Simulation summary

Si(100)-(2×1) with one Si–OH and one Si–H on every dimer (same-side OH ordering along the row), reaction O-H* + SiCl4 → O-SiCl3* + HCl (first ligand exchange), 1.18 nm² surface cell by transition-state theory on HSE06-D3(BJ)//r2SCAN+rVV10 with a ωB97M-V cluster correction (remark: r2SCAN+rVV10 missed its lab check on barriers) → common logarithm of the rate coefficient in s⁻¹ for reaction from the adsorbed state at T = 300 °C 6.7, common logarithm of the rate coefficient in s⁻¹ for reaction from the adsorbed state at T = 400 °C 7.4
a-SiO2 with 4.1 F atoms/nm², etch step (*O)2SiF2 + HF(g) + H2O(g) → (*O)SiF3 + *OH + H2O(g) (HF breaking the Si-O back bond, with H2O as the proton's relay), 1.45 nm² slab cell, reaction at the Si with starting bonds of 1.56 and 1.58 Å to F and 1.60 and 1.61 Å to O, of which the 1.61 Å one is cleaved by transition-state theory on r2SCAN+rVV10 (remark: this method missed its lab check on barriers; one patch of a glass that a learned potential made; one site of one small amorphous model; the products lie above the transition state; the surface is metastable, as it has a lower form) → common logarithm of the rate coefficient in s⁻¹ for crossing the barrier from the adsorbed state at 25 °C 4.3, common logarithm of the rate coefficient in s⁻¹ for crossing the barrier from the adsorbed state at 250 °C 7.0, common logarithm of the rate coefficient in s⁻¹ for crossing the barrier from the adsorbed state at 600 °C 8.3
F-terminated Si0.5Ge0.5(100)-(2×1) surface with one F per dimer atom, etch step (*Ge)2(*SiF)GeF → the surface without it + GeF2(g) (GeF2 leaving, with its neighbour's F), surface unit cell of 1.22 nm² by transition-state theory on HSE06-D3(BJ)//r2SCAN+rVV10 (remark: r2SCAN+rVV10 missed its lab check on barriers; for the first to leave a perfect terrace; one random arrangement of the alloy; the products lie above the transition state) → log10 of the first-order rate constant k (s⁻¹) for crossing the barrier at 25 °C -55.0, log10 of the first-order rate constant k (s⁻¹) for crossing the barrier at 250 °C -25.1, log10 of the first-order rate constant k (s⁻¹) for crossing the barrier at 600 °C -9.1